crystal & symmetry & system & method & remark & isotropic HFCC of ²⁹Si [MHz] & ²⁹Si anisotropic hyperfine parameter b (with A∥ = a + 2b) [MHz] \\
\hline
4H-silicon carbide & - & W interstitial, 4H polytype, charge +1, spin 1/2, about C3v symmetry, nucleus: Si with 4 C at 1.83 to 1.88 Å, 3.99 Å from the atom with the most spin, mean of 3 alike & DFT-HSE06 & the isotropic part lacks core polarization & 4.02 & -0.44 \\
β-silicon nitride & P6$_3$/m & complex of a N vacancy and Si on the N site, charge -1, spin 1/2, on the N site with 3 Si at a mean 1.74 Å and the N site with 3 Si at a mean 1.74 Å, about C1 symmetry, nucleus: Si with 3 N at 1.74 to 1.78 Å and 1 Si at 2.21 Å, 4.73 Å from the atom with the most spin & DD-PBE0 on HSE06 geometries & this charge is never the stable one; the isotropic part lacks core polarization & -190 & -13.8 \\
c-silicon & - & Nb interstitial, charge +1, spin 1, about C3v symmetry, nucleus: Si with 4 Si at 2.33 to 2.46 Å and 1 Nb at 2.44 Å, 2.44 Å from the atom with the most spin & DD-PBE0 on HSE06 geometries & sensitive to the k-mesh; rough, as it's sensitive to the k-mesh; the isotropic part lacks core polarization & 9.46 & 0.20 \\
α-quartz SiO2 & P3221 & As on Si's site next to interstitial F, charge +1, spin 1/2, about C1 symmetry, nucleus: Si with 4 O at 1.59 to 1.65 Å, 2.88 Å from the atom with the most spin & r²SCAN on HSE06 geometries & the isotropic part lacks core polarization & 13.8 & 0.65 \\
sinoite (disilicon dinitride oxide) & - & complex of the H interstitial and an O vacancy, charge -2, spin 1/2, about C1 symmetry, nucleus: Si with 1 O at 1.64 Å and 3 N at 1.70 to 1.74 Å, 4.66 Å from the atom with the most spin & PBEsol on HSE06 geometries & the isotropic part lacks core polarization & -31.3 & -1.99 \\
zinc-blende SiGe & F-43m & vacancy of Ge, an ordered alloy, charge -3, spin 1/2, about C2v symmetry, nucleus: Si with 3 Ge at 2.47 to 2.56 Å and 1 Si at 2.73 Å, with the most spin, mean of 2 alike & PBEsol on HSE06 geometries & a lower, rearranged state exists; the state is in doubt; the isotropic part lacks core polarization & -420 & -8.24 \\